First-principles data

At the DFT-PBEsol level, Mo at the coincidence interface of Cu(111) with bcc Ta(110) (one solute atom per 0.78 nm², matched at 14:10 surface cells, rotated by 10.2°, Ta strained by 3.1% and -2.7%) (remark: the same calculation in r2SCAN missed its lab check; an idealized interface, with no sites tried inside the Ta; the conductor would break within itself first) shows a Rice-Wang change in the work of separation per solute atom (negative if embrittling) (solute on the Cu fracture surface) of 1.01 eV.
At the DFT-PBEsol level, the band of the bend of CH bonded to two C and Hf (the 2nd highest in wavenumber of 6 such; one mode per cell) at the reacting site after the step O-H* + (O)2Hf(C5H5)(NMe2)* → (O)3Hf(C5H5)* + HNMe2 (earlier: HfCp(NMe2)3 binds at O-H and loses NMe2 as HNMe2, then the grafted group loses NMe2 as HNMe2 to another O-H) on amorphous SiO2 surface carrying 4.1 × 10¹⁴ OH/cm² (in-plane cell area of 1.5 nm²) (remark: not checked against measurements; one small patch, and a learned potential made the glass; the product may have lower forms) shows an infrared intensity (per cell, field normal to the surface) of 0.1 km/mol.
At the RPBE on rescaled rev-vdW-DF2 geometries level, an adsorbed atomic N layer on the Mo(111) face (9.7 N atoms per nm²) (remark: the same calculation in rev-vdW-DF2 missed its lab check on pure metals; the layer reconstructs the surface, and other reconstructions may be lower) shows a mean adsorption energy per N atom (N taken from gaseous NH3 minus 3/2 H2, negative if exothermic) of -0.14 eV.
According to DFT (r2SCAN), a W interstitial defect in ordered Ga0.25Al0.75P (space group P-43m) (atomically ordered alloy) (remark: the spin is unsure; a lower state may be missing) has a local moment on the W atom (charge +1, in its PAW sphere) of 0.68 μB.
According to DD-RSH-CAM, a Zr substitutional on Al in ordered AlSb0.75As0.25 (space group P-43m) (atomically ordered alloy) has a distance from the Zr atom to its nearest neighbour, As (charge +1) of 2.62 Å and a displacement of the Zr atom from the lattice site (charge +1) of 0.13 Å.
At the rev-vdW-DF2 level, the surface reaction CHCHCHCHCHC_ads → CCHCHCHCHC_ads + H_ads on RuAl(110), Al/Ru termination (remark: not checked against measurements) shows a reaction energy (each species adsorbed separately) of -0.31 eV.
At the r2SCAN on r2SCAN+rVV10 geometries level, Cl-doped 2H-WSe2 (P63/mmc) with 1% of Se sites substituted (3.2×10²⁰ cm⁻³) (bulk layered structure, periodically repeated neutral impurities, r2SCAN+rVV10 lattice of the pure host, spin-orbit coupling not included) (remark: not checked against measurements) shows a Fermi level above the conduction band edge (undoped host with as many electrons in rigid bands) of 0.100 eV and a density of states at the Fermi level (undoped host with as many electrons in rigid bands) of 5.1e+21 per eV per cm³.
At the optB86b-vdW level, a bilayer of GaSe-type GaInS2 (S-In-Ga-S from the bottom) on SnS2 in AbC AbbA stacking (stacking written from the bottom layer up, anion sites capitalized, lattice mismatch fully accommodated by strain) (remark: not checked against measurements) shows an interlayer spacing between the facing atomic planes of 2.966 Å, an electrostatic potential step (vacuum above minus below) of 404.8 mV, an interlayer shear mode of rigid layers of 17.6 cm-1 and an interlayer breathing mode of rigid layers of 29.4 cm-1.
According to DFT (r2SCAN), the (10-10) surface of Os (space group P63/mmc) (16.6 Å slab, relaxed in the 1×1 cell, cut between atomic planes 1.58 Å apart) (remark: r2SCAN probably overstates the clean faces' magnetism) has a work function of 5.06 eV. Experiment gives the (10-10) surface of Os (P63/mmc) a work function of 5.34 eV (single crystal, (10-10) face).
According to DFT (r2SCAN), an In atom (neighbours O at 2.07, 2.10, 2.12 and 2.20 Å; nearest metal In at 3.13 Å; 2.05 Å from the defect) with the most spin in its sphere at an O vacancy with one H 3.6 Å away (charge 0; as H on metal; the missing O was bonded to 1 In, 1 Ga and 1 Zn; the metals nearest to the vacant site are In at 1.9 Å, In at 2.0 Å, In at 2.1 Å, In at 3.3 Å and In at 3.8 Å) in amorphous In-Ga-Zn oxide (In:Ga:Zn = 2:1:2) (remark: not checked against measurements; a learned potential made the glass; this method's Ga and In couplings were 30 to 70% too small in two measured radicals; the isotropic part lacks core polarization; this form is never the stable one in HSE06) has an isotropic ¹¹⁵In hyperfine coupling of 1930 MHz, a principal ¹¹⁵In hyperfine value (smallest in size) of 1878 MHz, a principal ¹¹⁵In hyperfine value (middle in size) of 1881 MHz and a principal ¹¹⁵In hyperfine value (largest in size) of 2029 MHz.
At the ωB97X-D3(BJ) level, gaseous PtHMe(cod)⁻ (doublet, anion of: (1,5-cyclooctadiene)hydrido(methyl)platinum) (remark: the ion is at best metastable) shows a Hirshfeld charge on the Pt atom of 0.23 e, a Hirshfeld charge on the lone H on the central Pt of -0.16 e, a Hirshfeld charge on the methyl ligand of -0.36 e, a Hirshfeld charge on the 1,5-cyclooctadiene ligand of -0.72 e, a Hirshfeld spin population on the Pt atom of 0.31 and a Hirshfeld spin population on the lone H on the central Pt of 0.03.
At the PW6B95-D3(BJ)//ωB97X-D3(BJ) level, the reactant complex of the gas-phase protolysis Zr(OH)F3 + H2O → Zr(OH)2F2 + HF (singlet) (remark: not checked against measurements) shows an enthalpy at 298 K relative to the separated reactants of -60.1 kJ/mol.
According to HSE06 on r2SCAN geometries, an O atom (bonded to 3 In and 1 Ga at 1.94 to 2.35 Å) in indium gallium oxide (amorphous, 2 In per 1 Ga) (undefected host, quenched structure no. 7) (remark: such values missed their lab check; a learned potential made the glass) has a quadrupole coupling C_Q of ¹⁷O of 3.64 MHz.
According to DD-r2SCAN, a Li–Pt defect pair (Li_i–Pt_Si) in diamond cubic Si (spin-polarized, total moment 0 μB at charge state +1 and 1 μB at charge state 0) (remark: the spin is unsure; such values missed their lab check) has a relaxation energy (charge +1, from the geometry of charge 0) of 0.10 eV, a Huang Rhys factor (charge +1, from the geometry of charge 0) of 5.0, an effective phonon energy (charge +1, along the +1/0 configuration coordinate) of 19 meV, a relaxation energy (charge 0, from the geometry of charge +1) of 0.09 eV, a Huang Rhys factor (charge 0, from the geometry of charge +1) of 5.0 and an effective phonon energy (charge 0, along the +1/0 configuration coordinate) of 19 meV.
According to DFT (r2SCAN), Al3Sc (space group Pm-3m) (L12 structure, in shear on (111) along [-1-12], other stresses relaxed) has a volume change (at 1.4% shear strain) of 0.0 %, a volume change (at 3.5% shear strain) of 0.1 %, a volume change (at 7% shear strain) of 0.4 %, a volume change (at 10.5% shear strain) of 0.9 %, a volume change (at 14% shear strain) of 1.7 % and a volume change (at 17.5% shear strain) of 2.6 %.
According to hybrid DFT (HSE06), a Ta–Ba defect pair (Ta_Hf–Ba_Hf) in monoclinic HfO2 (charge -2, spin 1/2, about C1 symmetry, nucleus: O with 1 Hf at 1.99 Å, 1 Ta at 1.99 Å and 1 Ba at 2.55 Å, 1.99 Å from the atom with the most spin) has a principal ¹⁷O hyperfine value (smallest in size) of -2.42 MHz, a principal ¹⁷O hyperfine value (middle in size) of 8.68 MHz, a principal ¹⁷O hyperfine value (largest in size) of 10.1 MHz and a core-polarization part of the isotropic ¹⁷O hyperfine coupling of 0.83 MHz.
According to r2SCAN+rVV10, the band of the Ga-O stretch of OH bonded to Ga (the lower in wavenumber of 2 such; one mode per cell) at the reacting site before the step O-H* + O-AlCl2* → (O)2AlCl* + HCl (earlier: AlCl3 monomer binds at O-H and loses Cl as HCl) on amorphous InGaZnO4 surface carrying 6.9 × 10¹⁴ OH/cm² (in-plane cell area of 1.2 nm²) (remark: not checked against measurements; one small patch, and a learned potential made the glass; other bonds also changed, which the equation doesn't show) has an infrared intensity (per cell, field normal to the surface) of 5.9 km/mol.
At the HSE06 on r2SCAN geometries level, an O atom (bonded to 1 In and 3 Zn at 1.93 to 2.20 Å) in amorphous multicomponent oxide with In, Ga and Zn cations in a mole ratio of 5:1:6 (undefected host, quenched structure no. 7) (remark: such values missed their lab check; a learned potential made the glass) shows a quadrupole coupling C_Q of ¹⁷O of 2.45 MHz.
At the HSE06 on r2SCAN geometries level, an O atom (bonded to 1 Ga and 2 Zn at 1.85 to 1.92 Å) (the lower in coupling of 2 such) in amorphous multicomponent oxide with In, Ga and Zn cations in a mole ratio of 1:3:6 (undefected host, quenched structure no. 6) (remark: such values missed their lab check; a learned potential made the glass) shows a quadrupole coupling C_Q of ¹⁷O of 5.50 MHz.
According to rev-vdW-DF2, the reaction Rh(MeCp)(chd)* → Rh(cyclo[CH2CHCHCHCHCH])(MeCp)* + H* on Rh(211) precovered with 7.9 O per nm² (1.78 nm² cell, chd: 1,3-cyclohexadiene) (remark: the surface itself rearranges; the layer rearranges into a higher form than its reference, and a lower one may exist) has a C-H distance in the transition state (breaking bond) of 1.56 Å, a magnitude of the transition state's imaginary frequency (rigid slab) of 833 cm-1, a net Bader charge on the adsorbate in the transition state of 0.21 e and a zero-point correction to the forward barrier of -0.10 eV.
According to hybrid DFT (HSE06), a Ta–Si defect pair (Ta_Zr–Si_Zr) in m-ZrO2 (charge 0, spin 1/2, about C1 symmetry, nucleus: Zr with 7 O at 2.04 to 2.28 Å, 3.47 Å from the atom with the most spin) (remark: this charge is never the stable one) has a net spin on the atom (in its Voronoi cell) of 0.011 electrons, a net s spin on the atom (in its PAW sphere) of 0.003 electrons, a net p spin on the atom (in its PAW sphere) of 0.001 electrons and a net d spin on the atom (in its PAW sphere) of 0.009 electrons.
At the RPBE level, Ni at the coincidence interface of Ru(0001) with Ta-terminated WC-type TaN(0001) (one solute atom per 1.01 nm², matched at 16:13 surface cells, rotated by 13.9°, TaN strained by 2.2% and 2.2%) (remark: not checked against measurements; an idealized interface, with no sites tried inside the TaN) shows a segregation energy from a substitutional site in bulk Ru (negative if bound) (most stable site) of -0.64 eV.
According to r2SCAN on HSE06 geometries, a C–Be defect pair (C_O–Be_Ga) in monoclinic Ga2O3 (charge 0, spin 1/2, on the Ga site with 4 O at a mean 1.84 Å and the O site with 3 Ga at a mean 1.87 Å, about C1 symmetry, nucleus: Ga with 4 O at 1.92 to 2.19 Å and 1 C at 1.99 Å, 1.99 Å from the atom with the most spin) (remark: this charge is never the stable one) has a quadrupole coupling eQVzz/h of ⁶⁹Ga of -44.3 MHz and a net spin on the atom (in its Voronoi cell) of 0.002 electrons.
According to DFT (r2SCAN), Se-site-doped ZnSe (F-43m) with 3.4×10²⁰ N atoms per cm³ (1.56% of that sublattice) (neutral dopants arranged periodically, fixed undoped r2SCAN cell, without spin-orbit interaction) (remark: not checked against measurements) has a calculated band gap of the undoped host of 1.850 eV.
According to r2SCAN + harmonic transition-state theory, F migration by the interstitial mechanism in WSi2 (space group I4/mmm) (in the fastest direction, within the (001) plane, under 1 bar of F2, as if the solution stayed dilute and no compound formed) (remark: not checked against measurements) has a log10 of the permeability in atoms/(m s) (100 °C) of -26.4, a log10 of the permeability in atoms/(m s) (400 °C) of -6.6 and a log10 of the permeability in atoms/(m s) (800 °C) of 2.7.
At the HSE06 on r2SCAN geometries level, an O atom (bonded to 1 In and 2 Zn; 3.64 Å from the defect) at an O vacancy with one H 3.6 Å away (charge -1; as H on metal; the missing O was bonded to 2 In and 2 Zn; the metals nearest to the vacant site are In at 1.8 Å, In at 2.1 Å, Zn at 2.3 Å, Zn at 2.4 Å and In at 3.5 Å) in amorphous multicomponent oxide with In, Ga and Zn cations in a mole ratio of 1:1:4 (remark: such values missed their lab check; a learned potential made the glass; it may ionize in a larger cell; metals trap two of the electrons, and in HSE06 such forms are almost never as stable as charge +1) shows a quadrupole coupling C_Q of ¹⁷O of 4.59 MHz.
At the DFT (r2SCAN) level, vanadium (V, which isn't a vacancy) on Al's site in rhombohedral LaAlO3 (space group R-3c) (net spin 0 μB at charge +2 and 1 μB at charge +1) (remark: this method missed its lab check) shows a transition level above valence band (+2/+1) of 1.39 eV and a transition level below conduction band (+2/+1) of 3.00 eV.
At the RPBE on rescaled r2SCAN geometries level, the Mo-H pair (Mo on Ru's site and interstitial H) in Ru (space group P63/mmc) (96-site supercell) (remark: not checked against measurements) shows a binding energy (of the most stable configuration found, positive if they attract) of 0.041 eV.
At the HSE06 on r2SCAN geometries level, Be_Si at the Si core of the basal-plane 90° Shockley partial dislocation in C1 Si1 (space group P6_3mc) (4H polytype, Burgers vector 1/3⟨1-100⟩, line along ⟨11-20⟩, glide plane (0001), core structure: glide set, with the double-period reconstruction, one defect per 12.3 Å of line) (remark: the same calculation in r2SCAN missed its lab check in Si) shows a binding energy to the dislocation (positive if they attract, Fermi level at mid-gap, charge 0 at the core and -2 in the bulk) of 2.12 eV, a binding energy to the dislocation (positive if they attract, charge 0) of 3.88 eV, a binding energy to the dislocation (positive if they attract, charge -1) of 1.89 eV and a binding energy to the dislocation (positive if they attract, charge -2) of 0.31 eV.
At the ωB97X-D3(BJ) level, gaseous Zr(OMe)4(OMe2)⁻ (doublet, in loosely held pieces, anion of: (dimethyl ether)tetramethoxozirconium) shows a zero-point energy of 6.466 eV.
At the hybrid DFT (HSE06) level, F on O's site next to interstitial H in cubic Y2O3 (space group Ia-3) (charge -1, spin 1/2, about C1 symmetry, nucleus: F with 4 Y at 2.35 to 2.46 Å and 1 H at 2.48 Å, part of the defect, 2.35 Å from the atom with the most spin) (remark: in a test radical the isotropic part was over 25% off the all-electron value) shows an isotropic ¹⁹F hyperfine coupling a of 9.48 MHz and an axial ¹⁹F hyperfine coupling b (A∥ = a + 2b) of 1.66 MHz.
According to RPBE//rev-vdW-DF2, the reaction TaCl* → Ta* + Cl* on Si-terminated TaSi2(10-12) precovered with 5.2 Cl per nm² (in-plane cell area 1.53 nm²) (remark: the surface itself rearranges; the barrier may be too high, as the path starts above the reactants' lowest state; the saddle has no imaginary mode on a rigid slab; the layer rearranges into a higher form than its reference, and a lower one may exist; the barrier may be too low, as DFT didn't follow the whole path) has a reverse activation barrier from the separately adsorbed products of 2.11 eV.